With r2SCAN+SOC, we obtain for Li substituting for Pt in Pt2Si (I4/mmm) (1 in 32) a mean density of states in a window of roughly ±0.4 eV centred on E_F of 0.299 states/eV per atom.
Calculations on U2Fe2Sn (P4/mbm, tetragonal) with r²SCAN yield a ΔE_f of 0.10 eV/atom.
With HSEsol, we obtain for the (100) NaAgF2 surface (C2/m, monoclinic) (13.6 Å thick film) a computed band gap of 3.56 eV.
With revTPSS, we obtain for a sheet of Sn2PtS5Se (Cm) (2 layers) a computed band gap of 1.42 eV.
With optB86b-vdW, we obtain for a S(Se)^0 center in ZrSnS3Se (Imm2, orthorhombic) (relative to the pure elements, supercell of 24 atoms) (remark: doubtful: it includes the strain energy of another functional's geometry) an E_f of -0.45 eV.
With r²SCAN, we obtain for ZrVS4 (Pc, monoclinic) a shortest interatomic distance of 2.281 Å.
With SevenNet-0 (machine-learned potential), we obtain for Ir2Ni2Cu2AlGa5 (I4mm, tetragonal) (remark: doubtful: it relaxed to a cell whose proportions differ from the given one's by over 8%) a ΔE_f of -0.33 eV/atom.
With rVV10, we obtain for a 2D form of ScInSnF6 (P3, trigonal) (1L) (remark: doubtful) a VBM depth below vacuum of 7.82 eV.